First-principles data

mercury (Hg) [P4/mmm] by r2SCAN → net magnetization 0.00 μ_B/atom
C5 Cr1 Ta5 W1(010) slab [Cmmm], slab: large by RPBE → adsorption energy of atomic hydrogen at the GGA-RPBE level -0.10 eV, adsorption energy of atomic sulfur at the GGA-RPBE level -0.95 eV, RPBE adsorption energy difference E$_{ads}$(H) − E$_{ads}$(S) 0.85 eV